Calculated properties

Crystal	Space group	Theory	Result
TiPtSe4	P-3m1	GGA-PBE	density of electronic states g(E) within roughly 0.4 eV on either side of the Fermi level 0.306 states/eV per atom
Zr4Al2CO	P312	GGA-PBEsol	density of electronic states g(E) within roughly 0.4 eV on either side of the Fermi level 0.397 states/eV per atom; ΔE relative to the P-3m1 configuration -43.82 meV per atom